Simulation summary

Nb3Mo3Al2C4 (P3m1), neutral Nb vacancy (site 1 of 3), 48-atom cell, from the pure elements by r2SCAN-L (remark: doubtful: it includes the strain energy of another functional's geometry) => formation energy 3.10 eV
Cd1 I4 V1, neutral vanadium-on-I antisite defect (next to 1 Cd and 2 V) in a sheet, 36 atoms per supercell by GGA-PBEsol (remark: doubtful) => net spin moment of the cell 16 μB, largest spin moment on one atom 2.661 μB